Computed values

Calculations on a silicon vacancy neighboring substitutional carbon in c-silicon (μ_tot(q = +1) = 1 μB, μ_tot(q = 0) = 0 μB) with r2SCAN (remark: the spin is unsure; may be a broken-symmetry spin state; such energies were too low in their lab check) yield a vertical PL energy, conduction band electron captured by the defect at q = +1 of 0.55 eV and a vertical absorption energy for exciting a valence band electron to the defect at charge +1 of 0.22 eV. With HSE06, we obtain for carbon in an interstitial position in wurtzite aluminum nitride (net magnetization 1 μB (q = -1), 0 μB (q = -2), metastable geometry for q = -1) (remark: such energies were too low in their lab check) a vertical PL energy, conduction band electron captured by the defect at q = -1 of 0.36 eV, a vertical defect-to-conduction-band transition energy, initial charge -2 of 2.25 eV, a vertical optical emission energy, defect to valence band, charge -2 before capture of 3.35 eV and a vertical absorption energy for exciting a valence band electron to the defect at charge -1 of 5.24 eV. With HSE06, we obtain for nitrogen in an interstitial position in monoclinic hafnium oxide [P2₁/c] (μ_tot(q = +3) = 0 μB, μ_tot(q = +2) = 1 μB) (remark: such energies were too low in their lab check) a vertical PL energy, conduction band electron captured by the defect at q = +3 of 3.38 eV. With r2SCAN, we obtain for C on Si's site next to a vacancy of Si in zinc-blende SiGe [F-43m] (an ordered alloy, net spin 1 μB at charge +1 and 0 μB at charge 0) (remark: the same atoms are lower as another defect; the spin is unsure; may be a broken-symmetry spin state; one charge would lose its carrier to a band; such energies were too low in their lab check) a vertical PL energy, conduction band electron captured by the defect at q = +1 of 0.75 eV. Calculations on a zirconium vacancy in HZO [Pc] (net magnetization 1 μB (q = -3), 0 μB (q = -4), metastable geometry for q = -4) with DD-r2SCAN (remark: one charge is never the lowest (negative U); such values missed their lab check) yield a vertical PL energy, conduction band electron captured by the defect at q = -3 of 2.35 eV and a vertical defect-to-conduction-band transition energy, initial charge -4 of 5.62 eV. With r2SCAN, we obtain for carbon in an interstitial position in β-silicon nitride (net magnetization 1 μB (q = +3), 0 μB (q = +2), metastable geometry for q = +2) (remark: such energies were too low in their lab check) a vertical PL energy, conduction band electron captured by the defect at q = +3 of 3.40 eV and a vertical absorption energy for exciting a valence band electron to the defect at charge +3 of 1.59 eV. With DD-r2SCAN, we obtain for a beryllium substitutional on carbon in 4H-silicon carbide (C(k) site, total magnetization 2 μ_B (q = 0) and 1 μ_B (q = -1)) (remark: the same atoms are lower as another defect; the spin is unsure; such values missed their lab check) a vertical PL energy, conduction band electron captured by the defect at q = 0 of 1.24 eV, a vertical defect-to-conduction-band transition energy, initial charge -1 of 2.14 eV, a vertical optical emission energy, defect to valence band, charge -1 before capture of 1.37 eV and a vertical absorption energy for exciting a valence band electron to the defect at charge 0 of 2.26 eV. With DD-r2SCAN, we obtain for a lithium substitutional on gallium in β-gallium oxide (4-coordinate Ga site, mean Ga–O bond length 1.84 Å, spin-only moments 1 μB (charge -1) and 0 μB (charge -2), charge -2 in a higher-lying local minimum) (remark: such values missed their lab check) a vertical PL energy, conduction band electron captured by the defect at q = -1 of 1.44 eV and a vertical defect-to-conduction-band transition energy, initial charge -2 of 4.29 eV. Calculations on a beryllium substitutional on gallium in wurtzite gallium nitride (μ_tot(q = 0) = 1 μB, μ_tot(q = -1) = 0 μB) with r2SCAN (remark: one charge would lose its carrier to a band; this level is far from its measurements; such energies were too low in their lab check) yield a vertical PL energy, conduction band electron captured by the defect at q = 0 of 1.45 eV and a vertical absorption energy for exciting a valence band electron to the defect at charge 0 of 0.92 eV. Calculations on a chromium substitutional on indium in bixbyite indium oxide [Ia3̄] (6-coordinate In site, mean In–O bond length 2.19 Å, spin-only moments 2 μB (charge +1) and 3 μB (charge 0), charge 0 in a higher-lying local minimum) with HISS (remark: the host also self-traps holes; such values missed their lab check) yield a vertical optical emission energy, defect to valence band, charge 0 before capture of 0.43 eV and a vertical absorption energy for exciting a valence band electron to the defect at charge +1 of 2.85 eV. With DD-r2SCAN, we obtain for Rh on Zr's site in monoclinic ZrO2 [P21/c] (net spin 0 μB at charge -1 and 1 μB at charge -2) (remark: one charge is never the lowest (negative U); the host also self-traps holes; such values missed their lab check) a vertical optical emission energy, defect to valence band, charge -2 before capture of 2.90 eV and a vertical absorption energy for exciting a valence band electron to the defect at charge -1 of 5.57 eV. Calculations on an oxygen vacancy in zircon-type hafnium silicate (μ_tot(q = +2) = 0 μB, μ_tot(q = +1) = 1 μB) with DD-r2SCAN (remark: one charge is never the lowest (negative U); such values missed their lab check) yield a vertical PL energy, conduction band electron captured by the defect at q = +2 of 2.04 eV, a vertical defect-to-conduction-band transition energy, initial charge +1 of 7.03 eV, a vertical optical emission energy, defect to valence band, charge +1 before capture of 1.55 eV and a vertical absorption energy for exciting a valence band electron to the defect at charge +2 of 6.55 eV. Calculations on a niobium substitutional on silicon in alpha-quartz silica (μ_tot(q = +1) = 0 μB, μ_tot(q = 0) = 1 μB) with HISS (remark: such values missed their lab check) yield a vertical PL energy, conduction band electron captured by the defect at q = +1 of 2.30 eV, a vertical defect-to-conduction-band transition energy, initial charge 0 of 5.29 eV, a vertical optical emission energy, defect to valence band, charge 0 before capture of 3.68 eV and a vertical absorption energy for exciting a valence band electron to the defect at charge +1 of 6.68 eV. With DD-r2SCAN, we obtain for a germanium vacancy in diamond-cubic germanium [Fd3̄m] (μ_tot(q = 0) = 0 μB, μ_tot(q = -1) = 1 μB) (remark: the spin is unsure; depends on the cell's size; such values missed their lab check) a vertical PL energy, conduction band electron captured by the defect at q = 0 of 0.47 eV, a vertical defect-to-conduction-band transition energy, initial charge -1 of 0.52 eV, a vertical optical emission energy, defect to valence band, charge -1 before capture of 0.18 eV and a vertical absorption energy for exciting a valence band electron to the defect at charge 0 of 0.24 eV. Calculations on a phosphorus substitutional on oxygen in periclase (magnesium oxide) (μ_tot(q = +1) = 2 μB, μ_tot(q = 0) = 1 μB) with HSE06 (remark: such energies were too low in their lab check) yield a vertical PL energy, conduction band electron captured by the defect at q = +1 of 3.30 eV, a vertical defect-to-conduction-band transition energy, initial charge 0 of 5.41 eV, a vertical optical emission energy, defect to valence band, charge 0 before capture of 1.13 eV and a vertical absorption energy for exciting a valence band electron to the defect at charge +1 of 3.24 eV. Calculations on an indium vacancy in zincblende indium phosphide [F4̄3m] (μ_tot(q = -1) = 2 μB, μ_tot(q = -2) = 1 μB) with DD-r2SCAN (remark: the same atoms are lower as another defect; the spin is unsure; such values missed their lab check) yield a vertical PL energy, conduction band electron captured by the defect at q = -1 of 0.38 eV and a vertical absorption energy for exciting a valence band electron to the defect at charge -1 of 1.10 eV. Calculations on an oxygen vacancy neighboring an oxygen vacancy in wurtzite zinc oxide (μ_tot(q = +3) = 1 μB, μ_tot(q = +2) = 0 μB) with DD-r2SCAN (remark: one charge is never the lowest (negative U); the pair isn't bound at some charges; such values missed their lab check) yield a vertical PL energy, conduction band electron captured by the defect at q = +3 of 1.26 eV and a vertical absorption energy for exciting a valence band electron to the defect at charge +3 of 2.09 eV.